First-principles data

formula; case; method; remark; result
a-InGaZnO4 (cooling rate 270 K/ps); O atom (bonded to 1 In, 1 Ga and 1 Zn at 1.84 to 2.13 Å) (the higher in coupling of 2 such), defect-free quenched configuration #5; HSE06 on r²SCAN geometries; "such values missed their lab check; a learned potential made the glass"; ¹⁷O quadrupolar coupling constant C_Q 5.76 MHz
a-In–Ga–Zn–O with cation ratio In:Ga:Zn = 3:1:2; O atom (bonded to 2 In, 1 Ga and 1 Zn at 1.96 to 2.26 Å), defect-free quenched configuration #6; LAK on r²SCAN geometries; "such values missed their lab check; a learned potential made the glass"; ¹⁷O quadrupolar coupling constant C_Q -2.02 MHz
a-GaZnO (Ga:Zn = 1:2); "O atom (bonded to 1 Ga and 3 Zn; 2.99 Å from the defect) at interstitial H (charge -1; as a hydroxyl; nearest metals Zn at 2.4 Å, Ga at 2.5 Å, Zn at 2.5 Å, Zn at 2.5 Å and Ga at 3.0 Å)"; DFT-r2SCAN; "such values missed their lab check; a learned potential made the glass; metals trap two of the electrons, and in HSE06 such forms are almost never as stable as charge +1"; "¹⁷O quadrupolar coupling constant C_Q -3.34 MHz; electric-field-gradient (EFG) asymmetry η 0.78"
In2O3 (amorphous); "O atom (bonded to 3 In; 2.83 Å from the defect) at interstitial H (charge +1; as a hydroxyl; nearest metals In at 2.6 Å, In at 2.6 Å, In at 2.6 Å, In at 3.1 Å and In at 3.5 Å)"; HSE06 on r²SCAN geometries; "such values missed their lab check; a learned potential made the glass"; ¹⁷O quadrupolar coupling constant C_Q 5.52 MHz
a-In–Ga–Zn–O with cation ratio In:Ga:Zn = 2:1:1; "O atom (bonded to 3 In; 3.18 Å from the defect) at interstitial H (charge -1; as H on metal; nearest metals Ga at 1.9 Å, In at 2.0 Å, Zn at 2.5 Å, In at 3.0 Å and In at 3.1 Å)"; LAK on r²SCAN geometries; "such values missed their lab check; a learned potential made the glass; usually not the lowest form at this charge"; ¹⁷O quadrupolar coupling constant C_Q 3.80 MHz